Simulation summary

| crystal | space group | system | theory | result |
|---|---|---|---|---|
| Heusler YAu2In(110) slab | - | 4.9 Å thick film | r²SCAN | vacuum work function 3.99 eV |
| BeCdZn2S4 | Cm | - | RS-DDH | calculated maximum gap around the Fermi energy 3.297 eV; calculated gap between the highest occupied and lowest unoccupied levels 3.297 eV |
| SnGe3Se3Te(010) slab | Cm, #8 | 6.1 Å thick film | HSE | calculated band gap 1.29 eV |
| NbWIrO9 | P3, #143 | neutral O-site vacancy (next to 1 Nb and 1 W), periodic cell with 36 atoms | HSE | DOS within ~0.4 eV of E_F 0.251 states/eV per atom |